DFT results

Q: What does harmonic transition-state theory on optB88-vdW//rev-vdW-DF2 give for Co(CO)(ads) → Co(ads) + CO(ads) on Co(0001) (remark: the same calculation in rev-vdW-DF2 missed its lab check on barriers)?
A: The log10 of the forward rate constant in s⁻¹ (200 °C) is 12.1, the log10 of the forward rate constant in s⁻¹ (300 °C) is 12.2, the log10 of the forward rate constant in s⁻¹ (400 °C) is 12.3 and the log10 of the backward rate constant in s⁻¹ (300 °C, per site at unit coverages) is 10.9.

Task: estimate the DFT (r2SCAN) result for an In atom (neighbours O at 2.07, 2.08, 2.13, 2.17 and 2.31 Å; nearest metal Ga at 3.01 Å; 2.65 Å from the defect) at interstitial H (charge 0; as a hydroxyl; nearest metals Ga at 2.4 Å, Ga at 2.6 Å, In at 2.7 Å, In at 2.8 Å and Ga at 2.8 Å) in amorphous In-Ga oxide (In:Ga = 1:1) (remark: a learned potential made the glass; this form is never the stable one in HSE06).
Answer: net s spin on the atom (in its PAW sphere) 0.013 electrons, net p spin on the atom (in its PAW sphere) 0.015 electrons and net d spin on the atom (in its PAW sphere) 0.011 electrons

Task: estimate the a mean-field microkinetic model on rev-vdW-DF2 (worse than guessing on published processes) result for thermal ALD of RhSi on Si-terminated MnP-type RhSi(011) (axes b < a < c) from Rh(CH2CHCH2)(CO)2, then SiH4, then H2 (doses: 10 Pa for 2 s then 100 Pa for 10 s then 100 Pa for 10 s, with 5 s purges) (remark: this model missed its lab check; growth from the precursor alone may be false; the model has no sink for the precursor's carbon, so any that stays limits growth; self-limited growth).
Answer: net Rh growth per cycle (300 °C) 11 atoms/nm² and net Si growth per cycle (300 °C) 15 atoms/nm²

Q: What does CCSD(T)//PBE0-D3(BJ) give for the gas-phase reaction ZnCp2 → ZnCp + Cp (remark: not checked against measurements)?
A: The bond dissociation enthalpy at 298 K is 264.4 kJ/mol.

Q: What does ωB97M-V//ωB97X-D3(BJ) give for the gas-phase dissociation ZrCl2(NH2)2⁺ → ZrCl(NH2)2 + Cl⁺ (remark: not checked against measurements)?
A: The dissociation energy at 0 K is 8.90 eV.

Q: What does PW6B95-D3(BJ)//ωB97X-D3(BJ) give for the reactant complex of the gas-phase ligand exchange MoCp(CO)2(NO) + AlCl3 → MoCl(CO)2(NO) + AlCpCl2 (2S+1 = 1) (remark: not checked against measurements)?
A: The enthalpy at 298 K relative to the separated reactants is -70.9 kJ/mol.

Q: What does rev-vdW-DF2 give for MoH$_{2}$ on a tetragonal MoSi$_{2}$(110) surface terminated by both Mo and Si atoms?
A: The net Bader charge on the adsorbate is -0.69 e, the work function change on adsorption (one adsorbate per 1.25 nm²) is -0.20 eV and the highest harmonic wavenumber of the adsorbate is 1306 cm-1.

Task: estimate the RPBE result for one Ir adatom on O/TiN(111) (θ_O = 1 ML, O on the sites of the next N layer) (unreacted with the surface) (remark: the same calculation in r2SCAN+rVV10 missed its lab check; rests on an intact structure that is metastable against reacting with the surface; an idealized termination).
Answer: binding energy against the free atom (positive if bound) 0.90 eV

Task: estimate the RPBE at r2SCAN's lattice result for the (H$_{i}$ + V$_{Ga}$) complex in monoclinic gallium(III) oxide (-1 charge state, 4-fold coordinated Ga site, Cs symmetry).
Answer: bond length H-O (at the defect) 0.981 Å and distance H···O (to the nearest acceptor that the defect's H faces) 2.112 Å

Q: What does r2SCAN+rVV10 give for a surface Si atom (bonded to O and 2 C, and to F of the adsorbate; 1.3 Å below the adsorbate-free surface's top heavy atom) beside reacted NF3 (split into CH3F2N (with CH3 from the slab, with no bond to the surface) and F (on Si)) on silylated SiO$_{2}$ (α-cristobalite, (101) face) with 2.4 –OSi(CH₃)₃ and 2.4 residual OH per nm² (at a coverage of 0.61/nm²) (remark: one of several forms of this termination; other products may be lower)?
A: The bond length Si-O is 1.65 Å, the shortest bond length Si-C is 1.84 Å, the longest bond length Si-C is 1.85 Å and the bond length Si-F (to the adsorbate) is 1.60 Å.

Q: What does transition-state theory on rev-vdW-DF2//r2SCAN+rVV10 give for the reaction [C2H5O]* + Ru(chd)(CO)3 → [C2H5O]Ru(chd)(CO)2* + CO (Ru(chd)(CO)3 = tricarbonyl(1,3-cyclohexadiene)ruthenium) at a full inhibitor layer of ethanol (bound by EtOH → C2H5O* + ½ H2; 5.7 per nm²) on bare Ru(0001) surface (1.57 nm² periodic slab, gas held at 10 Pa) (remark: not checked against measurements; from a constrained structure, not a true saddle; the top may be a constrained point on the way into the layer; with estimated vibrations)?
A: The log10 of the rate constant of the reaction from the adsorbed state in s⁻¹ (250 °C) is -13.8.

Q: What does DFT (r2SCAN) give for the point defect Pd$_{Zr}$ in monoclinic zirconium dioxide [No. 14] (charge 0, atom: O with 1 Pd at 1.96 Å and 2 Zr at 2.09 to 2.12 Å, 2.0 Å from the defect)?
A: The Bader charge of O (ground state) is -1.07 e and the change in the Bader charge of O (from the perfect crystal) is 0.23 e.